1. triclinic TaAlO4 (space group P1, triclinic): DFT-LDA (remark: doubtful: it includes the strain energy of another functional's geometry) ΔE vs. Cmc21 order -119.8 meV per atom